{"formula": "TaMo5", "sg": "Cmmm", "xc": "rMS-RPBEl", "average DOS within approximately ±0.2 eV of the Fermi level [states/eV per atom]": 0.490}
{"formula": "dititanium carbide", "sg": "P-3m1", "xc": "rMS-RPBEl", "average DOS within approximately ±0.2 eV of the Fermi level [states/eV per atom]": 0.743, "Fermi-surface average of vF [10⁵ m/s]": 2.574}